crystal & symmetry & method & electrons per atom (filled shells, O 2p) & band centre from the valence band top (filled shells, O 2p) [eV] \\
\hline
GeNb2O6 & C2/c & r2SCAN & 4.8 & -3.54 \\